Calculated properties

## rutile SnO2 (P42/mnm), Zn on Sn's site, charge +1, spin 3/2, about Cs symmetry, nucleus: Sn with 6 O at 2.02 to 2.18 Å, 3.7 Å from the atom with the most spin, mean of 2 alike
hybrid DFT (HSE06) results
remark: a lower, rearranged state exists; the isotropic part lacks core polarization
isotropic ¹¹⁹Sn hyperfine coupling a: 47.2 MHz
axial ¹¹⁹Sn hyperfine coupling b (A∥ = a + 2b): 2.01 MHz